r²SCAN run on non-crystalline In-Zn oxide of metal composition In:Zn = 5:1, O atom (bonded to 4 In; to 5 In without the defect; 3.57 Å from the defect) at an O vacancy (charge 0; the missing O was bonded to 3 In and 1 Zn; nearest metals In at 1.8 Å, Zn at 2.4 Å, In at 2.6 Å, In at 2.7 Å and In at 3.0 Å) (remark: not checked against measurements; a learned potential made the glass; it may ionize in a larger cell; with the core hole its sign may differ) finished: initial-state O 1s core-level binding energy shift relative to the O average in the defect-free film = 0.01 eV, initial-state O 1s core-level binding energy shift relative to the same atom in the defect-free structure = 0.00 eV
HSE06 run on low quartz (SiO2), carbon incorporated on the oxygen sublattice, total magnetic moment 1 μB for q = +1 and 2 μB for q = 0, metastable configuration at q = +1 (remark: one charge is never the lowest (negative U); such energies were too low in their lab check) finished: vertical emission energy for radiative capture of an electron by the defect in charge state +1 = 5.15 eV, vertical optical transition energy for electron ionization at q = 0 = 7.49 eV, vertical emission energy for radiative hole capture at charge state 0 = 0.33 eV, optical ionization energy (vertical) for hole detrapping from charge +1 = 2.67 eV
HSE06 on r²SCAN geometries run on InGaZnO4 in the amorphous phase, O atom (bonded to 2 In and 1 Ga; 3.91 Å from the defect) at an O vacancy holding one H (charge -1; as H on metal; the missing O was bonded to 1 Ga and 2 Zn; nearest metals Ga at 1.7 Å, Zn at 1.9 Å, Zn at 2.1 Å, Ga at 3.2 Å and Ga at 3.6 Å) (remark: such values missed their lab check; a learned potential made the glass; it may ionize in a larger cell; metals trap two of the electrons, and in HSE06 such forms are almost never as stable as charge +1) finished: ¹⁷O quadrupolar coupling constant C_Q = -5.21 MHz
optB88-vdW//rev-vdW-DF2 run on reaction cyclo[CH2CH2CHCHCH]* → CpH* + H* on Si-terminated tetragonal MoSi2(112) (remark: the same calculation in rev-vdW-DF2 missed its lab check; the surface itself rearranges) finished: reaction barrier measured from the adsorbed reactant = 0.99 eV
ωB97M-V//ωB97X-D3(BJ) run on gaseous SF3Cl, name: chlorotrifluorosulfur finished: adiabatic electron affinity EA_ad = 2.23 eV
transition-state theory on rev-vdW-DF2//r²SCAN+rVV10 run on bare Cu(111) surface, reaction CH3S* → CH3* + S* at a full inhibitor layer of methanethiol (bound by MeSH → CH3S* + ½ H2; 6.1 per nm²), slab cell with a surface area of 1.48 nm² (remark: r2SCAN+rVV10 missed its lab check on layers' densities and losses) finished: kB T² d ln k_fwd/dT at 250 °C = 1.23 eV, log10 of the forward reaction rate constant in s⁻¹, T = 250 °C = 0.9, log₁₀ of the forward reaction rate per surface site (s⁻¹) at 250 °C, back reaction ignored = 0.9
r²SCAN on r²SCAN+rVV10 geometries run on hydroxylated alpha-phase Al2O3 (0001) with 15.3 × 10¹⁴ bridging OH groups per cm², Cl atom (in Cl3Si; bonded to Si; accepting an H bond from O; one of 3 alike) of the adsorbed product of the step O-H* + SiCl4 → O-SiCl3* + HCl, θ = 0.73 nm⁻² (remark: the product may have lower forms) finished: Bader atomic charge q(Cl) in the electronic ground state = -0.75 e, Bader charge on Cl in the core-hole state, including the charge of the hole = 0.02 e, Bader electrons gained by the adsorbate upon core-hole creation (overestimates the charge transfer) = 0.14
ωB97M-V//ωB97X-D3(BJ) run on gas-phase dissociation SiF2(NHtBu)⁺ → SiF2 + NHtBu⁺ (rearranged) (remark: not checked against measurements) finished: 0 K dissociation energy = 0.15 eV
r²SCAN molecular dynamics run on Si0.5Ge0.5(100)-(2×1), with one Cl on each dimer atom, recoil ejection of GeCl from the surface, kick 25° from the outward normal at a random open azimuth to the group GeCl as a whole, which has 2 Ge-Ge and 1 Ge-Si bonds to the surface and whose Ge lies 2.05 Å below the highest atom, 1.22 nm² cell at 0 K, one trajectory after a recoil of 7.157 eV finished: perpendicular kinetic energy E⊥ of GeCl at 184.56 fs = 0.89 eV, perpendicular kinetic energy E⊥ of GeCl at 228.28 fs = 0.75 eV, perpendicular kinetic energy E⊥ of GeCl at 272 fs = 0.68 eV, perpendicular kinetic energy E⊥ of GeCl at 315.72 fs = 0.63 eV
r²SCAN+rVV10 run on amorphous Ta2O5 with 4.7 OH per nm², reaction O-H* + HfCp(OMe)3 → O-Hf(OMe)3* + CpH (HfCp(OMe)3 = (cyclopentadienyl)trimethoxohafnium), 1.27 nm² cell (remark: one patch of a glass that a learned potential made; the slab has a lower form) finished: H–C separation at the saddle point for the bond that forms = 1.31 angstrom, Hf–O separation at the saddle point for the bond that forms = 2.08 angstrom, dTS(O–H) of the bond cleaved in the reaction = 1.35 angstrom, TS imaginary frequency (lower bound) = 901 1/cm
r²SCAN on r²SCAN+rVV10 geometries run on pristine Ir(111), intact adsorbed TaCl5, θ = 0.98 nm⁻² finished: work function after adsorption = 5.66 eV
r²SCAN + Boltzmann transport with a constant mean free path run on pyrite-type RhSe2 (Pa-3), r2SCAN structure (remark: this method missed its lab check) finished: weak-field ordinary Hall coefficient at 295 K = -2.26 ×10⁻¹⁰ m³/C
r²SCAN ΔSCF run on monoclinic HfO2, palladium incorporated on the hafnium sublattice, charge -2, atom: O with 3 Hf at 2.03 to 2.15 Å, 3.1 Å from the defect (remark: such values missed their lab check) finished: O 1s core-level shift relative to the same site in the perfect crystal = -1.21 eV, O 1s binding energy minus its site-averaged value in the defect-free lattice = -0.96 eV, initial-state term of ΔEB(O 1s) (defective minus perfect crystal, same site) = -1.15 eV, final-state relaxation contribution to the O 1s BE shift from the perfect-lattice value at the same site = -0.06 eV
r²SCAN+rVV10 run on polar orthorhombic (Pca21) ZrO2 with Ba on 6.25% of the cation sites and compensating vacancies on 3.12% of the O sites, (001) film at +2% biaxial strain, one quasi-random Zr30Ba2O62 cell (remark: not checked against measurements) finished: mean static dielectric constant at fixed strain = 29.6, static relative permittivity εr along the film normal at constant strain = 32.9, direction-averaged optical permittivity = 4.95, ε11^S (static, a = long axis) = 25.3, low-frequency dielectric constant along [010], clamped cell = 30.6, static relative permittivity εr along the polar c-axis at constant strain = 32.9
rev-vdW-DF2 run on the reaction Al(CH3CH(CH2)CH3)2Br* → Al(CH3CH(CH2)CH3)Br* + CH3CH(CH2)CH3* on Al/Sc-terminated Al3Sc(111) finished: Al–C distance in the transition state, breaking bond = 2.77 angstrom, rigid-slab imaginary frequency at the first-order saddle point, given as a positive number = 108 1/cm, transition-state net Bader charge of the adsorbate = -1.23 e, ZPE correction to the forward barrier = -0.01 eV
scalar-relativistic r²SCAN run on an isolated pair of neutral Te and Ir atoms, lowest electronic state found, the interaction energy over the bare nuclei's repulsion (remark: not checked against measurements; lacks spin-orbit coupling, which matters here) finished: interatomic screening function at 2 Å separation = -4.39e-05, interatomic screening function at 2.2 Å separation = -0.000131
HSE06 on r²SCAN+rVV10 geometries run on wurtzite-type GaN with strontium substituted on 8.33% and tin on 8.33% of the cation sites, stress-free, Ga40Sr4Sn4N48 SQS supercell, one configuration (remark: this method missed its lab check) finished: calculated bandgap energy (counting any defect levels) = 2.14 eV
PBEsol + Boltzmann transport run on NiB (Cmcm) (remark: the same calculation in r2SCAN missed its lab check) finished: electron mean free path λ along a at 295 K, from the ρλ product and the phonon-limited resistivity = 11.9 nm, electron mean free path in the b direction at 295 K, as the ρλ product over the electron-phonon resistivity = 11.2 nm, electron mean free path λ along c at 295 K, from the ρλ product and the phonon-limited resistivity = 10.3 nm, current-weighted electron mean free path along the a axis at 295 K = 12.9 nm, current-weighted electron mean free path along the b axis at 295 K = 11.8 nm, c-axis electron mean free path at 295 K (current-weighted average) = 11.5 nm
PBEsol on HSE06 geometries run on wurtzite GaN (P63mc), O on N's site next to a vacancy of Ga, charge +1, spin 3/2, about Cs symmetry, nucleus: Ga with 4 N at 1.93 to 1.94 Å, 1.94 Å from the atom with the most spin, mean of 2 alike (remark: a state with opposed spins is lower; the ground state is unsure) finished: ⁶⁹Ga quadrupole coupling constant = 7.29 MHz, atomic spin population (Voronoi partitioning) = 0.001 electrons
r²SCAN run on zinc-blende InP (F-43m), vacancy of P, net spin 0 μB at charge +1 and 1 μB at charge 0 (remark: one charge is never the lowest (negative U)) finished: mass-weighted displacement ΔQ between charge states +1 and 0 = 11.00 amu^½ Å, max. atomic displacement, +1/0 = 0.67 angstrom
RPBE run on P on an interfacial Si site (coincidence interface, Si-terminated CoSi2(111) / Ti(0001)), area per solute 0.86 nm², surface cell ratio 7:12, relative rotation 10.9°, residual Ti strain -2.2% / -2.2% (remark: not checked against measurements; an idealized interface, with no sites tried inside the Ti; the partner has distorted; the interface was relaxed in a higher electronic state) finished: solute segregation energy to the energetically preferred site from a substitutional site in bulk CoSi2 (negative if bound) = -0.63 eV
transition-state theory on r²SCAN+rVV10 run on pristine (100) surface of TiN, MoF6 adsorbed on a full inhibitor layer of acetylacetone (enol) (bound by Hacac → C5H7O2* + ½ H2; 3.4 per nm²), slab cell with a surface area of 1.78 nm² (remark: not checked against measurements; each molecule is taken to wait as the bound ion; its electronic state is in doubt; the adsorbed precursor is ionized, so this holds only at about one per cell; with estimated vibrations) finished: activation energy for molecular desorption from the Arrhenius equation at 400 °C = 2.06 eV, lg(A/s⁻¹) for desorption of the undissociated molecule, T = 400 °C = 15.3, base-10 logarithm of the rate constant for desorption of the intact molecule in s⁻¹ at 250 °C = -4.6, base-10 logarithm of the rate constant for desorption of the intact molecule in s⁻¹ at 400 °C = -0.1, base-10 logarithm of the rate constant for desorption of the intact molecule in s⁻¹ at 550 °C = 2.7
r²SCAN + T-matrix and Boltzmann transport run on GaP, carbon incorporated on the gallium sublattice, N_defect = 1e20 cm^-3, charge state +1, free-carrier scattering omitted (remark: this method missed its lab check on dopants that give free carriers; the defect's scattering is probably a little low) finished: lattice thermal conductivity (LTC) at T = 200 K = 83.2 W m-1 K-1, lattice thermal conductivity (LTC) at T = 400 K = 45.3 W m-1 K-1, lattice thermal conductivity (LTC) at T = 600 K = 31.0 W m-1 K-1
LDA + Kubo-Greenwood on PBEsol geometries run on amorphous phase of Ta30Al45C25, prepared by melt quenching, static atoms (remark: the same calculation in r2SCAN missed its lab check on glasses; some light atoms bonded to each other; a learned potential made the glass) finished: residual dc resistivity = 178 uOhm cm
scalar-relativistic r²SCAN run on neutral B atom interacting with a neutral Mo atom in vacuum, most stable electronic state found within the spin-unrestricted approach finished: twice the total spin projection (2S_z) at 1.6 Å = 3
rev-vdW-DF2 run on the reaction WBr2* + H* → WBr* + HBr* on W(110) (remark: this method puts whole depositions too far uphill) finished: reaction energy E_rxn, non-interacting separate adsorbates = 2.52 eV
PBEsol ΔSCF on r²SCAN+rVV10 geometries run on distorted form of the adsorbate-free c-TaN(100) surface, O atom (bonded to H and C, and to Ta of the surface) of intact adsorbed EtOH, θ = 0.65 nm⁻² (remark: not checked against measurements; the thin slab distorts; the surface is metastable, as it has a lower form; the slab is probably too thin, so it may be 0.4 eV off) finished: core-level O 1s binding-energy shift (relative to O bonded to H and C in gaseous EtOH, after adding the adsorbate-free surface's work function) = -0.89 eV
r²SCAN+rVV10 run on wurtzite ZnO with aluminum substituted on 8.33% of cation sites and a compensating cation-vacancy concentration of 4.17% of cation sites, stress-free, Zn42Al4O48 SQS supercell, one configuration (remark: not checked against measurements) finished: static relative permittivity εr normal to c at constant strain = 8.42, static dielectric constant parallel to c at constant strain, ε∥^S = 9.46
ωB97M-V/SMD//B3LYP-D4 run on HF-facilitated splitting of the Si–N linkage of SiF3-NHSiH3 (a molecular model of silicon nitride) by water in aqueous media, explicit solvation by 3 further H2O, 1 mol dm⁻³ etchant, by an associative mechanism (remark: this method missed its lab check; another path, with a much lower barrier, may be taken instead; rough, as its top isn't a saddle; ωB97M-V's Si-N barriers are far below those from measured etch rates) finished: gas-phase electronic contribution to the activation free energy at 25 °C = -32.9 kJ mol⁻¹, continuum solvation contribution to the Gibbs energy of activation at 25 °C = 6.6 kJ mol⁻¹, zero-point component ΔE_ZPE of the Gibbs activation energy at 25 °C = 5.9 kJ mol⁻¹, finite-temperature enthalpy correction to the Gibbs free energy barrier (without ZPVE) at 25 °C = 3.1 kJ mol⁻¹, entropic contribution (−TΔS‡) to the Gibbs free energy of activation at 25 °C = 47.7 kJ mol⁻¹
CCSD(T)//ωB97X-D3(BJ) run on PH2⁻ + CF3 channel of dissociative attachment to PH2(CF3) in the gas phase (remark: not checked against measurements) finished: 0 K thermochemical limit for the reaction = 1.86 eV
scalar-relativistic CCSD(T) run on an isolated pair of neutral Na and Re atoms, lowest electronic state found, relative to the separate atoms (remark: not checked against measurements; lacks spin-orbit coupling, which matters here) finished: interaction energy at a separation of 0.9 Å = 148.5 eV, interaction energy at a separation of 1 Å = 96.85 eV, interaction energy at a separation of 1.1 Å = 63.52 eV, interaction energy at a separation of 1.2 Å = 42.20 eV, interaction energy at a separation of 1.3 Å = 28.46 eV, interaction energy at a separation of 1.4 Å = 19.14 eV
r²SCAN run on surface Zr vacancy on L1_2-Zr3Al(100) with Al/Zr termination, outermost atoms shifted to the lowest-energy configuration found without enlarging the as-cut cell (remark: not checked against measurements; uses lower magnetic states in which it wasn't relaxed) finished: effective energy of formation at 300 °C with respect to the bulk stoichiometric crystal = 1.47 eV